First-principles data

Q: What does DFT-HSE06 give for Ta on Hf's site next to interstitial H in HfZrO4 (Pc) (an ordered alloy, in its lowest form at each charge) (remark: not checked against measurements)?
A: The (0/-1) acceptor level above the valence band is 4.78 eV, the ∂(ε(0/-1) − E_VBM)/∂P is 20 meV/GPa and the pressure coefficient of the depth of the (0/-1) charge transition level below the conduction band edge is -9 meV/GPa.

Task: estimate the DFT-HSE06 result for a defect pair of an O interstitial and a substitutional Ge impurity at the Al site in α-Al2O3 (minimum-energy configuration at every charge state) (remark: the pair may not be bound; not checked against measurements).
Answer: (+1/-1) transition level above the valence band 3.74 eV, ∂(ε(+1/-1) − E_VBM)/∂P 3 meV/GPa and pressure coefficient of the depth of the (+1/-1) charge transition level below the conduction band edge 49 meV/GPa

Task: estimate the DD-r2SCAN result for Tc on Zn's site in wurtzite ZnO (P63mc) (in its lowest form at each charge) (remark: the spin is unsure; not checked against measurements).
Answer: (+2/+1) double donor level above the valence band 2.04 eV, ∂(ε(+2/+1) − E_VBM)/∂P -2 meV/GPa and pressure coefficient of the depth of the (+2/+1) charge transition level below the conduction band edge 17 meV/GPa

Q: What does DD-RSH-CAM give for a substitutional Li impurity at the Mg site in MgZnO2 (Pmc2_1, #26) (atomically ordered alloy) (remark: the host's gap may be too wide; this method missed its lab check)?
A: The (+1/0) donor level above the valence band is 1.58 eV, the (+1/0) donor level below the conduction band is 4.15 eV, the (0/-1) acceptor level above the valence band is 2.42 eV and the (0/-1) acceptor level below the conduction band is 3.31 eV.

Task: estimate the DFT-HSE06 result for a substitutional N impurity at the O site in cubic Y2O3 (Ia-3, #206) (μ_tot(q = +2) = 1 μB, μ_tot(q = +1) = 0 μB) (remark: one charge is never the lowest (negative U); the spin is unsure).
Answer: (+2/+1) double donor level above the valence band 2.06 eV and (+2/+1) double donor level below the conduction band 3.60 eV

Task: estimate the DFT-HSE06 result for a substitutional W impurity at the Zr site in m-ZrO2 (remark: spin-orbit coupling matters here, and is left out; less sure for a partly filled d or f shell; a charge may not be stable; the host's gap may be too narrow).
Answer: (-3/-4) transition level above the valence band 5.23 eV and (-3/-4) transition level below the conduction band 0.05 eV

Q: What does DFT-HSE06 give for vanadium (V, which isn't a vacancy) on Si's site in Si2CN4 (Aea2) (remark: less sure for a partly filled d or f shell; the host's gap may be too narrow; this method missed its lab check)?
A: The (+1/0) donor level above the valence band is 1.40 eV, the (+1/0) donor level below the conduction band is 4.38 eV, the (0/-1) acceptor level above the valence band is 2.79 eV and the (0/-1) acceptor level below the conduction band is 2.99 eV.

Task: estimate the DFT-HSE06 result for B on Si's site next to Si on N's site in beta-Si3N4 (P63/m) (on the N site with 3 Si neighbours at a mean 1.73 Å, net spin 1 μB at charge +1 and 0 μB at charge 0) (remark: the same atoms are lower as another defect).
Answer: (+1/0) donor level above the valence band 1.68 eV and (+1/0) donor level below the conduction band 4.09 eV

Task: estimate the r2SCAN with HSE06 band edges result for a substitutional Rh impurity at the Zr site in zircon (ZrSiO4) (remark: less sure for a partly filled d or f shell; an unsure finite-size correction; the carriers may be the host's own; a charge may not be stable; the host's gap may be too narrow).
Answer: (-3/-4) transition level above the valence band 5.96 eV and (-3/-4) transition level below the conduction band 0.49 eV

Q: What does HISS give for a defect pair of an interstitial H atom and a substitutional Mg impurity at the Al site in AlN (μ_tot(q = +1) = 1 μB, μ_tot(q = 0) = 0 μB) (remark: this method missed its lab check)?
A: The (+1/0) donor level above the valence band is 0.50 eV and the (+1/0) donor level below the conduction band is 6.12 eV.

Q: What does DFT-HSE06 give for interstitial Au in ferroelectric LiNbO3 (R3c) (remark: a lower state may be missing; spin-orbit coupling matters here, and is left out; less sure for a partly filled d or f shell; an unsure finite-size correction; the host's gap is unsure; the guest may have taken a host atom's site; this method missed its lab check)?
A: The (+5/+3) transition level above the valence band is 1.78 eV and the (+5/+3) transition level below the conduction band is 3.35 eV.

Task: estimate the r2SCAN with HSE06 band edges result for a substitutional P impurity at the Zn site in MgZn7Se8 (F-43m, #216) (ordered-alloy host, Wyckoff position 24g, coordinated by 4 Se atoms (mean bond length 2.46 Å)) (remark: the host's gap may be too narrow).
Answer: (+1/0) donor level above the valence band 1.60 eV, (+1/0) donor level below the conduction band 0.90 eV, (0/-1) acceptor level above the valence band 2.03 eV and (0/-1) acceptor level below the conduction band 0.47 eV

Task: estimate the DFT-HSE06 result for a substitutional Ce impurity at the W site in WO3 (P2_1/c, #14) (remark: less sure for a partly filled d or f shell; the host's gap is unsure; not checked against measurements).
Answer: (+2/0) transition level above the valence band 1.15 eV, (+2/0) transition level below the conduction band 2.01 eV, (0/-2) transition level above the valence band 1.48 eV and (0/-2) transition level below the conduction band 1.69 eV

Task: estimate the r2SCAN with HSE06 band edges result for a substitutional Pt impurity at the Mg site in MgZn3Se4 (P-43m, #215) (atomically ordered alloy) (remark: spin-orbit coupling matters here, and is left out; less sure for a partly filled d or f shell; a charge may not be stable; the host's gap may be too narrow).
Answer: (+2/+1) double donor level above the valence band 0.06 eV, (+2/+1) double donor level below the conduction band 2.58 eV, (-1/-2) double acceptor level above the valence band 2.37 eV and (-1/-2) double acceptor level below the conduction band 0.27 eV

Task: estimate the HISS result for a defect pair of an interstitial Cu atom and a substitutional Sc impurity at the Hf site in baddeleyite-type HfO2 (total spin moment of 0 μB in the 0 charge state and 1 μB in the -1 charge state, with a metastable structure in the 0 charge state) (remark: one charge is never the lowest (negative U); this method missed its lab check).
Answer: (0/-1) acceptor level above the valence band 5.92 eV and (0/-1) acceptor level below the conduction band 0.65 eV

Q: What does DD-r2SCAN give for a substitutional Ge impurity at the Zn site in ZnTe (μ_tot(q = +1) = 1 μB, μ_tot(q = 0) = 0 μB)?
A: The (+1/0) donor level above the valence band is 0.93 eV and the (+1/0) donor level below the conduction band is 1.56 eV.

Q: What does DFT-r2SCAN give for amorphous indium gallium oxide (1:5 In:Ga) with one O replaced by N (in place of an O atom that had three Ga nearest neighbors at 1.84, 1.85 and 2.14 Å) (remark: a learned potential made the glass; not checked against measurements, and a related check on crystals missed; one site in one model)?
A: The (+1/-1) transition level above the valence band is 1.46 eV.

Task: estimate the r2SCAN+rVV10 with HSE06 band edges result for a substitutional Ga impurity at the Pb site in B1 PbSe (remark: spin-orbit coupling matters here, and is left out; this method missed its lab check).
Answer: (+1/-1) transition level above the valence band 0.43 eV and (+1/-1) transition level below the conduction band 0.29 eV

Task: estimate the r2SCAN+rVV10 with HSE06 band edges result for a substitutional F impurity at the Te site in Mg3CdTe4 (P-43m, #215) (atomically ordered alloy) (remark: spin-orbit coupling matters here, and is left out; the host's gap may be too narrow; this method missed its lab check).
Answer: (+1/-1) transition level above the valence band 1.83 eV and (+1/-1) transition level below the conduction band 0.92 eV

Q: What does DD-RSH-CAM give for a substitutional Ce impurity at the Si site in sinoite (Si2ON2) (remark: less sure for a partly filled d or f shell; the host's gap may be too wide; not checked against measurements)?
A: The (-1/-3) transition level above the valence band is 7.18 eV and the (-1/-3) transition level below the conduction band is 0.95 eV.

Q: What does r2SCAN with HSE06 band edges give for a substitutional Cr impurity at the Al site in InAl3As4 (P-43m, #215) (atomically ordered alloy) (remark: less sure for a partly filled d or f shell; this method missed its lab check)?
A: The (+1/0) donor level above the valence band is 0.38 eV, the (+1/0) donor level below the conduction band is 1.77 eV, the (0/-1) acceptor level above the valence band is 1.20 eV and the (0/-1) acceptor level below the conduction band is 0.95 eV.

Task: estimate the DFT-r2SCAN result for Co on Ti's site in rutile TiO2 (P42/mnm) (net spin 2 μB at charge +1 and 1 μB at charge 0) (remark: one charge is never the lowest (negative U); the same atoms are lower as another defect; one charge would lose its carrier to a band; depends on the cell's size; the host itself traps this carrier about as well; this method missed its lab check).
Answer: (+1/0) donor level above the valence band -0.05 eV and (+1/0) donor level below the conduction band 2.27 eV

Task: estimate the DD-r2SCAN result for a defect pair of an interstitial F atom and a vacant Si site in 4H-SiC (minimum-energy configuration at every charge state) (remark: the spin is unsure; not checked against measurements).
Answer: (0/-1) acceptor level above the valence band 2.07 eV, ∂(ε(0/-1) − E_VBM)/∂P -1 meV/GPa and pressure coefficient of the depth of the (0/-1) charge transition level below the conduction band edge 4 meV/GPa

Q: What does DFT-r2SCAN give for Ca on La's site next to interstitial H in rhombohedral LaAlO3 (R-3c) (in its lowest form at each charge) (remark: the pair may not be bound; not checked against measurements)?
A: The (0/-2) transition level above the valence band is 3.72 eV.

Q: What does DFT-HSE06 give for the Zn_Sn–V_S complex in free-standing monolayer 1T-SnS2 (remark: the same atoms are lower as another defect; one charge is never the lowest in HSE06 (negative U); an unsure charge correction; such values missed their lab check)?
A: The (+2/+1) double donor level above the valence band is 0.87 eV, the (+2/+1) double donor level below the conduction band is 1.65 eV and the (+2/+1) charge transition level relative to the vacuum level is -6.57 eV.

Q: What does G0W0@r2SCAN + r2SCAN relaxation energies give for an interstitial Pd atom in ZnSe (remark: a lower state may be missing; less sure for a partly filled d or f shell; the host's gap may be too narrow; not converged with the cell's size; not checked against measurements)?
A: The (+1/0) donor level above the valence band is 0.92 eV.

Task: estimate the DD-RSH-CAM + a hydrogenic model with r2SCAN's band mass result for an interstitial Ag atom in inverse spinel Zn2SnO4 (P4_122, #91) (remark: a lower state may be missing; less sure for a partly filled d or f shell; the host's gap may be too wide; this method missed its lab check).
Answer: (+1/0) donor level above the valence band 4.75 eV and (+1/0) donor level below the conduction band 0.03 eV

Q: What does DD-r2SCAN give for a substitutional N impurity at the S site in 2H-MoS2 (μ_tot(q = 0) = 1 μB, μ_tot(q = -1) = 0 μB)?
A: The (0/-1) acceptor level above the valence band is 0.26 eV and the (0/-1) acceptor level below the conduction band is 1.11 eV.

Q: What does DFT-HSE06 give for a defect pair of a substitutional Ti impurity at the Mg site and a substitutional N impurity at the O site in MgO (minimum-energy configuration at every charge state) (remark: not checked against measurements)?
A: The (0/-1) acceptor level above the valence band is 6.11 eV, the ∂(ε(0/-1) − E_VBM)/∂P is 26 meV/GPa and the pressure coefficient of the depth of the (0/-1) charge transition level below the conduction band edge is 39 meV/GPa.

Task: estimate the dielectric-dependent range-separated hybrid r2SCAN result for the S-vacancy defect in suspended monolayer SnS with the puckered, black-phosphorus-like structure (remark: an unsure charge correction; a charge is only barely stable; such values missed their lab check).
Answer: (+2/+1) double donor level above the valence band 1.11 eV, (+2/+1) double donor level below the conduction band 1.97 eV and (+2/+1) charge transition level relative to the vacuum level -4.56 eV

Q: What does r2SCAN+rVV10 give for interstitial B inside the layer of free-standing monolayer InSe (remark: the same atoms are lower as another defect; such values missed their lab check)?
A: The (+1/0) donor level above the valence band is 1.10 eV, the (+1/0) donor level below the conduction band is 0.97 eV, the (+1/0) charge transition level relative to the vacuum level is -5.17 eV, the (0/-1) acceptor level above the valence band is 1.61 eV, the (0/-1) acceptor level below the conduction band is 0.46 eV and the (0/-1) charge transition level relative to the vacuum level is -4.66 eV.

Task: estimate the DD-RSH-CAM result for an interstitial Ar atom in α-AlF3 (remark: a lower state may be missing; the carriers may be the host's own; a charge may not be stable; the host's gap may be too wide; this method missed its lab check).
Answer: (+1/0) donor level above the valence band 3.76 eV and (+1/0) donor level below the conduction band 11.77 eV